| compound | space group | method | result |
|---|---|---|---|
| ZrNb<sub>3</sub>Sn<sub>2</sub>C<sub>2</sub> | P3m1 | DFT (r2SCAN) | mean Bader charge (Zr) 1.55 e; mean Bader charge (Nb) 1.28 e; mean Bader charge (Sn) -0.74 e; mean Bader charge (C) -1.95 e |
| Zr<sub>2</sub>Au<sub>3</sub>Al<sub>2</sub> | C2/m | DFT (r2SCAN) | mean Bader charge (Zr) 1.48 e; mean Bader charge (Au) -1.75 e; mean Bader charge (Al) 1.15 e |
| LaBi2Sb | P4/mmm | r2SCAN+rVV10 | mean Bader charge (La) 1.47 e; mean Bader charge (Bi) -0.37 e; mean Bader charge (Sb) -0.73 e |
| W<sub>2</sub>NiIr | Pmmm | DFT (r2SCAN) | mean Bader charge (W) 0.67 e; mean Bader charge (Ni) -0.28 e; mean Bader charge (Ir) -1.07 e |
| TlFe<sub>3</sub>Te<sub>3</sub> | P2<sub>1</sub>/m | DFT (r2SCAN) | mean Bader charge (Tl) 0.49 e; mean Bader charge (Fe) 0.38 e; mean Bader charge (Te) -0.54 e |
| Pd<sub>5</sub>P | C2/m | DFT (r2SCAN) | mean Bader charge (Pd) -0.06 e; mean Bader charge (P) 0.29 e |
| Ru<sub>2</sub>GaP | P4/mmm | DFT (r2SCAN) | mean Bader charge (Ru) -0.23 e; mean Bader charge (Ga) 0.53 e; mean Bader charge (P) -0.07 e |
| Tl₃SmSb₂Se₆ | C2/m | r2SCAN+rVV10 | mean Bader charge (Tl) 0.55 e; mean Bader charge (Sm) 1.84 e; mean Bader charge (Sb) 1.05 e; mean Bader charge (Se) -0.93 e |